According to HSE06 on r²SCAN geometries, an H atom (neighbours In at 1.90 Å (which has 5 O), In at 1.93 Å (5 O); nearest O at 2.66 and 2.70 Å) at an O vacancy holding two H (charge 0; as two H on metals; the missing O was bonded to 2 In and 2 Zn; nearest metals In at 2.2 Å, In at 2.2 Å, Zn at 2.4 Å, Zn at 3.1 Å and Zn at 3.1 Å) in a-InGaZnO (In:Ga:Zn = 2:1:3) (remark: such values missed their lab check, which had only other elements; a learned potential made the glass) has a C_Q(²H) of 0.039 MHz and an asymmetry parameter η of the electric field gradient tensor of 0.73.
At the LAK on r²SCAN geometries level, an H atom (neighbours In at 1.92 Å (which has 5 O), In at 1.92 Å (5 O); nearest O at 2.51 and 2.60 Å) at interstitial H (charge -1; as H on metal; nearest metals In at 1.9 Å, In at 1.9 Å, In at 2.8 Å, Ga at 3.0 Å and Ga at 3.1 Å) in a-InGaZnO (In:Ga:Zn = 2:3:1) (remark: such values missed their lab check, which had only other elements; a learned potential made the glass; usually not the lowest form at this charge; includes a lasting rearrangement of the glass) shows a C_Q(²H) of 0.064 MHz and an asymmetry parameter η of the electric field gradient tensor of 0.13.
At the DFT-r2SCAN level, an H atom (neighbours Ga at 1.77 Å (which has 4 O), In at 1.91 Å (4 O); nearest O at 2.54 and 2.71 Å) at interstitial H (charge -1; as H on metal; nearest metals Ga at 1.8 Å, In at 1.9 Å, Ga at 3.1 Å, Ga at 3.3 Å and Ga at 3.3 Å) in a-InGaZnO (In:Ga:Zn = 1:3:2) (remark: such values missed their lab check, which had only other elements; a learned potential made the glass; usually not the lowest form at this charge; includes a lasting rearrangement of the glass) shows a C_Q(²H) of 0.072 MHz and an asymmetry parameter η of the electric field gradient tensor of 0.07.
According to DFT-r2SCAN, an H atom (of a hydroxyl; nearest O at 1.002 and 1.77 Å; its O has Ga at 1.97 Å (which has 4 O), Ga at 2.04 Å (4 O), Zn at 2.09 Å (4 O)) at interstitial H (charge -1; as a hydroxyl; nearest metals Ga at 2.3 Å, Zn at 2.6 Å, Ga at 2.6 Å, In at 2.8 Å and Zn at 2.9 Å) in a-InGaZnO (In:Ga:Zn = 1:4:1) (remark: such values missed their lab check, which had only other elements; a learned potential made the glass; metals trap two of the electrons, and in HSE06 such forms are almost never as stable as charge +1; includes a lasting rearrangement of the glass) has a C_Q(²H) of 0.196 MHz and an asymmetry parameter η of the electric field gradient tensor of 0.06.
According to HSE06 on r²SCAN geometries, an H atom (of a hydroxyl; nearest O at 0.969 and 2.55 Å; its O has Ga at 1.87 Å (which has 4 O), Ga at 2.22 Å (5 O)) at interstitial H (charge +1; as a hydroxyl; nearest metals Ga at 2.4 Å, Ga at 2.7 Å, Ga at 3.1 Å, Ga at 3.3 Å and Ga at 3.3 Å) in Ga2O3 in the amorphous state (remark: such values missed their lab check, which had only other elements; a learned potential made the glass) has a C_Q(²H) of 0.295 MHz and an asymmetry parameter η of the electric field gradient tensor of 0.07.
According to LAK on r²SCAN geometries, an H atom (of a hydroxyl; nearest O at 0.974 and 2.01 Å; its O has Ga at 1.92 Å (which has 4 O), Ga at 2.17 Å (5 O)) at interstitial H (charge -1; as a hydroxyl; nearest metals Ga at 2.5 Å, Ga at 2.8 Å, Ga at 2.8 Å, Ga at 2.8 Å and Zn at 3.2 Å) in amorphous Ga-Zn oxide (Ga:Zn = 5:1) (remark: such values missed their lab check, which had only other elements; a learned potential made the glass; metals trap two of the electrons) has a C_Q(²H) of 0.266 MHz and an asymmetry parameter η of the electric field gradient tensor of 0.09.
At the DFT-r2SCAN level, an H atom (neighbours Zn at 1.63 Å (which has 3 O), Zn at 1.70 Å (3 O); nearest O at 2.48 and 2.68 Å) at an O vacancy holding one H (charge -1; as H on metal; the missing O was bonded to 5 Zn; nearest metals Zn at 1.8 Å, Zn at 1.9 Å, Zn at 2.1 Å, Zn at 2.2 Å and Zn at 2.3 Å) in amorphous In-Zn oxide (In:Zn = 1:2) (remark: such values missed their lab check, which had only other elements; a learned potential made the glass; it may ionize in a larger cell; metals trap two of the electrons, and in HSE06 such forms are almost never as stable as charge +1) shows a C_Q(²H) of 0.060 MHz and an asymmetry parameter η of the electric field gradient tensor of 0.60.
At the LAK on r²SCAN geometries level, an H atom (neighbours Ga at 1.67 Å (which has 4 O), In at 2.05 Å (5 O); nearest O at 2.52 and 2.63 Å) at an O vacancy holding one H (charge +1; as H on metal; the missing O was bonded to 1 In, 1 Ga and 1 Zn; nearest metals Ga at 1.7 Å, In at 2.0 Å, Zn at 3.2 Å, Ga at 3.2 Å and In at 3.7 Å) in a-InGaZnO (In:Ga:Zn = 3:2:1) (remark: such values missed their lab check, which had only other elements; a learned potential made the glass; includes a lasting rearrangement of the glass) shows a C_Q(²H) of 0.057 MHz and an asymmetry parameter η of the electric field gradient tensor of 0.41.
At the HSE06 on r²SCAN geometries level, an H atom (neighbours Ga at 1.52 Å (which has 3 O), Zn at 2.18 Å (4 O); nearest O at 2.04 and 2.60 Å) at an O vacancy with one H 3.7 Å away (charge -1; as H on metal; the missing O was bonded to 1 In, 1 Ga and 2 Zn; the metals nearest to the vacant site are Ga at 1.2 Å, Ga at 1.7 Å, Ga at 2.8 Å, Zn at 3.0 Å and In at 3.3 Å) in InGaZnO4 quenched into the amorphous state at 3 K ps⁻¹ (remark: such values missed their lab check, which had only other elements; a learned potential made the glass; it may ionize in a larger cell; metals trap two of the electrons, and in HSE06 such forms are almost never as stable as charge +1) shows a C_Q(²H) of 0.078 MHz and an asymmetry parameter η of the electric field gradient tensor of 0.13.
At the LAK on r²SCAN geometries level, an H atom (neighbours In at 1.76 Å (which has 5 O), Ga at 2.06 Å (4 O); nearest O at 2.41 and 2.58 Å) at an O vacancy with two H 2.2 and 4.7 Å away (charge +2; as one H on metal and a hydroxyl; the missing O was bonded to 2 In, 1 Ga and 1 Zn; the metals nearest to the vacant site are Zn at 2.0 Å, Ga at 2.1 Å, In at 2.5 Å, In at 2.9 Å and Ga at 3.2 Å) in a-InGaZnO (In:Ga:Zn = 1:2:1) (remark: such values missed their lab check, which had only other elements; a learned potential made the glass) shows a C_Q(²H) of 0.050 MHz and an asymmetry parameter η of the electric field gradient tensor of 0.39.
At the DFT-r2SCAN level, an H atom (neighbours In at 1.75 Å (which has 4 O), In at 2.45 Å (5 O); nearest O at 2.69 and 2.72 Å) at an O vacancy holding two H (charge 0; as two H on metals; the missing O was bonded to 4 In; nearest metals In at 2.1 Å, In at 2.3 Å, In at 2.4 Å, In at 2.8 Å and Zn at 3.7 Å) in amorphous In-Zn oxide (In:Zn = 2:1) (remark: such values missed their lab check, which had only other elements; a learned potential made the glass) shows a C_Q(²H) of 0.059 MHz and an asymmetry parameter η of the electric field gradient tensor of 0.11.
According to LAK on r²SCAN geometries, an H atom (neighbours In at 1.74 Å (which has 4 O); nearest O at 2.33 and 2.60 Å; H at 1.64 Å) at two interstitial H from a split H2 (charge 0; as one H on metal and a hydroxyl; the metals nearest to either H are In at 1.7 Å, In at 2.7 Å, In at 2.8 Å, In at 2.9 Å and In at 3.2 Å) in amorphous In2O3 (remark: such values missed their lab check, which had only other elements; a learned potential made the glass; includes a lasting rearrangement of the glass) has a C_Q(²H) of 0.063 MHz and an asymmetry parameter η of the electric field gradient tensor of 0.12.